titanium diselenide [R-3m], under biaxial strain of +2.4% in the (0001) plane / r2SCAN+D3(BJ) / strain normal to the (0001) plane: -1.284 %
RuRbO2 [C2/c], at 1.5 GPa / MACE-MPA-0 (machine-learned potential) (remark: doubtful: it relaxed to a cell whose proportions differ from the given one's by over 8%) / volume: 20 Å³/atom
Fe8GaGe2 [Immm] / GGA-PBEsol (remark: doubtful: it relaxed to a cell whose proportions differ from the given one's by over 8%; without LO-TO splitting) / top optical phonon: 304 cm-1
Al5As3Se3 [Pmm2], at 0.5 GPa / DD-r2SCANH / calculated smallest direct gap: 2.345 eV
Al2SeS [P21/m], using the Ga2SeS cell parameters / MS-PBEl (remark: doubtful) / mean electron mass: 0.43 m_e
Ti3PtSi4 [Pm], +1.5% uniaxial strain along [001] / r2SCAN meta-GGA / lattice constant a: 4.902 Å / lattice constant b: 3.693 Å / lattice constant c: 6.557 Å / density: 6.309 g/cm³ / mean distance to the nearest neighbour: 2.461 Å / shortest distance from Si to its first shell of neighbours: 2.418 Å
Al2Te3 [I41md], +1.2% uniaxial strain along [110] / HSE06 hybrid DFT / calculated smallest direct gap: 2.588 eV / energy relative to the unstrained cell: 0.259 meV/atom / uniaxial stress, positive in tension: 0.210 GPa; vs observed: unstrained Al2Te3 (hexagonal, P63mc): band gap = 2.2 eV
C4H9NO4Se [Pc], at 1 GPa / HSE06+D3 / lattice constant a: 6.923 Å / lattice constant b: 4.832 Å / lattice constant c: 11.91 Å / density: 2.006 g/cm³ / mean distance to the nearest neighbour: 1.151 Å / shortest distance from O to its first shell of neighbours: 1.038 Å
YScAsSb [R3m] / HISS / density of states within about 0.2 eV of the Fermi level: 0.087 states/eV per atom
Hf2MgN [R-3m], C2/m starting geometry / MACE-MPA-0 (machine-learned potential) / volume: 17 Å³/atom
CaNi4In2Sn [R-3m] / PET-OMat-S (machine-learned potential) (remark: without LO-TO splitting) / top optical phonon: 240 cm-1
Ta3SiC [Cmcm] / HISS / density of states within about 0.2 eV of the Fermi level: 0.301 states/eV per atom
Zn2HgCd2Te5 [I-4m2] / r2SCAN meta-GGA / hole mass (harmonic mean over directions): 0.174 m_e
Sm2Au2In [Cmmm] / MACE-MPA-0 (machine-learned potential) / lowest optical phonon at the zone centre (negative if imaginary): 51.13 cm⁻¹
In3Sc2P5 [R-3m] / GGA-PBEsol / energy of formation: -0.5 eV/atom
Re2Sn2Se5Te3 [P3m1], at 2 GPa / rev-vdW-DF2 (remark: doubtful: the average over energy may be far from the value at the Fermi level itself, and can even change the other way) / density of states within about 0.4 eV of the Fermi level: 0.607 states/eV per atom
In4Pt3Pd [Im-3m], +1.5% [110] uniaxial strain / HSE06 hybrid DFT / density of states within about 0.2 eV of the Fermi level: 0.288 states/eV per atom / energy relative to the unstrained cell: -0.597 meV/atom / uniaxial stress, positive in tension: 0.766 GPa
zirconium triselenide [P21/m], +3% (001) biaxial strain, out-of-plane dimension fixed / r2SCAN+D3(BJ) / median energy of the optical transitions: 4.411 eV / energy relative to the unstrained cell: 16.34 meV/atom / mean in-plane stress, positive in tension: 3.482 GPa
Ge2Bi2Te5 [Cm] / evGW0@r2SCAN / calculated band gap: 0.4 eV
SnCdPb3Te5 [R3m] / SCAN (remark: doubtful: it includes the strain energy of another functional's geometry) / energy of formation: -0.3 eV/atom
Ni2Cu [P-3m1] / PBEsol+SOC / density of states within about 0.2 eV of the Fermi level: 1.342 states/eV per atom / largest spin moment on one atom: 0.442 μB / largest orbital moment on one atom, in size: 0.038 μB
NiGeO3 [R-3] / HSE06 hybrid DFT / energy of formation: -1.7 eV/atom
AuAlTi2O6 [P4/mmm], at 6 GPa / MACE-MPA-0 (machine-learned potential) / volume: 11 Å³/atom
CrFe2Al [P4/mmm] / HSE06 hybrid DFT / lowest optical phonon at the zone centre (negative if imaginary): 89.31 cm⁻¹